{"compound": "Rb4IrO4", "space_group": "I4/m", "system": "neutral O interstitial, 36-atom cell, from the pure elements", "method": "LDA", "remark": "not the ground state; doubtful: it includes the strain energy of another functional's geometry", "energy of formation [eV]": -1.44}
{"compound": "InBi", "space_group": "I4/m", "system": "neutral In-on-Bi antisite, 24-atom cell, In-rich", "method": "PET-OMAD-S (machine-learned potential)", "energy of formation [eV]": 0.15}
{"compound": "Mo₅V₅Nb₂", "space_group": "No. 12", "system": "neutral vanadium-on-Nb antisite defect, 36-atom cell, from the pure elements", "method": "MACE-MPA-0 (machine-learned potential)", "energy of formation [eV]": -0.01}
{"compound": "SnPt₁₂Y₃", "space_group": "No. 123", "system": "neutral Snᵢ, 32-atom cell, from the pure elements", "method": "SevenNet-l3i5 (machine-learned potential)", "energy of formation [eV]": 2.45}
{"compound": "Al₄Ga₃AuBa₂", "space_group": "No. 115", "system": "neutral Al_Ga (5-fold site), 30-atom cell, from the pure elements", "method": "LDA", "remark": "doubtful: it includes the strain energy of another functional's geometry", "energy of formation [eV]": 0.38}
{"compound": "InGaPSb", "space_group": "I212121", "system": "neutral In-on-P antisite, 32-atom cell, from the pure elements", "method": "r2SCAN+D3(BJ)+SOC", "remark": "doubtful: it includes the strain energy of another functional's geometry", "energy of formation [eV]": 1.88}
{"compound": "Ac₂MgO₄", "space_group": "No. 139", "system": "neutral V_Ac, 35-atom cell, from the pure elements", "method": "HSE06", "remark": "doubtful: it includes the strain energy of another functional's geometry", "energy of formation [eV]": 13.12}
{"compound": "W₂YLiO₈", "space_group": "No. 13", "system": "neutral W_Y, 48-atom cell, from the pure elements", "method": "PBEsol", "energy of formation [eV]": 6.99}
{"compound": "ZrRhAs", "space_group": "F-43m", "system": "neutral Zr-on-Rh antisite, 24-atom cell, from the pure elements", "method": "PBEsol", "energy of formation [eV]": 5.81}
{"compound": "Ag₄PdSr", "space_group": "No. 216", "system": "neutral V_Ag, 24-atom cell, from the pure elements", "method": "PET-OMAD-S (machine-learned potential)", "energy of formation [eV]": 0.74}
{"compound": "Bi₂In₂Cu", "space_group": "No. 15", "system": "neutral In_Bi, 30-atom cell, from the pure elements", "method": "PBEsol", "energy of formation [eV]": 0.03}
{"compound": "TaMn2Si", "space_group": "Fm-3m", "system": "neutral Ta vacancy, 32-atom cell, from the pure elements", "method": "MACE-MPA-0 (machine-learned potential)", "energy of formation [eV]": 2.83}
{"compound": "PtK₄P₂", "space_group": "No. 166", "system": "neutral V_P, 28-atom cell, from the pure elements", "method": "HSE06", "remark": "doubtful: it includes the strain energy of another functional's geometry", "energy of formation [eV]": 1.56}
{"compound": "Ni₂Hf₂Si₃", "space_group": "No. 11", "system": "neutral Niᵢ, 28-atom cell, from the pure elements", "method": "HSE06", "remark": "doubtful: it includes the strain energy of another functional's geometry", "energy of formation [eV]": 1.62}
{"compound": "Ga₂IrSr₂", "space_group": "No. 12", "system": "neutral V_Ga (9-fold site), 30-atom cell, from the pure elements", "method": "PBEsol", "energy of formation [eV]": 1.33}
{"compound": "Pt7PdGe3Si5", "space_group": "Pm", "system": "neutral Pd-on-Ge antisite (next to 2 Ge, 2 Pd and 4 Pt), 32-atom cell, from the pure elements", "method": "MACE-MPA-0 (machine-learned potential)", "energy of formation [eV]": 0.42}